{"compound": "Co2PdNb4Se12", "space_group": "C2/m", "method": "r2SCAN+rVV10", "enthalpy of formation [eV per atom]": -0.8}
{"compound": "Nb0.75Ta0.25B2", "space_group": "P6/mmm", "system": "random alloy", "method": "DFT (r2SCAN)", "enthalpy of formation [eV per atom]": -0.7}
{"compound": "Mn2CrSbO6", "space_group": "P21/c", "method": "r2SCAN+U", "enthalpy of formation [eV per atom]": -2.0}
{"compound": "Ba2PdAl", "space_group": "R3m", "method": "r2SCAN+rVV10", "enthalpy of formation [eV per atom]": -0.4}
{"compound": "Ba8Rh3S", "space_group": "R-3m", "method": "r2SCAN+rVV10", "enthalpy of formation [eV per atom]": -0.5}
{"compound": "Hf0.5Zr0.5O2", "space_group": "Pbca", "system": "substitutionally disordered alloy", "method": "DFT (r2SCAN)", "enthalpy of formation [eV per atom]": -3.8}
{"compound": "Y3.833In2.167WO12", "space_group": "R-3", "system": "random alloy", "method": "DFT (r2SCAN)", "enthalpy of formation [eV per atom]": -3.0}
{"compound": "Hf2AsTe2", "space_group": "R-3m", "method": "r2SCAN+rVV10", "enthalpy of formation [eV per atom]": -1.1}
{"compound": "SrW0.35Mo0.65O4", "space_group": "I41/a", "system": "substitutionally disordered alloy", "method": "DFT (r2SCAN)", "enthalpy of formation [eV per atom]": -2.8}
{"compound": "GdV0.25Ti0.75O3", "space_group": "Pnma", "system": "substitutionally disordered alloy", "method": "r2SCAN+U", "enthalpy of formation [eV per atom]": -3.5}
{"compound": "quadruple perovskite BiMn7O12", "space_group": "Cm", "method": "r2SCAN+U", "enthalpy of formation [eV per atom]": -1.9}
{"compound": "In2V0.625Ti0.375O5", "space_group": "Pna21", "system": "substitutionally disordered alloy", "method": "r2SCAN+U", "enthalpy of formation [eV per atom]": -2.3}